DFT results

Al1 Ge3 Pt4 (Cm), (110)-oriented surface | r2SCAN | surface energy per unit area: 1.01 J m⁻²
Ag1 Al2 Cu1 Se4 (I-42m) | HSE06 | theoretical lowest direct bandgap: 1.76 eV | theoretical fundamental gap including spin–orbit effects: 1.69 eV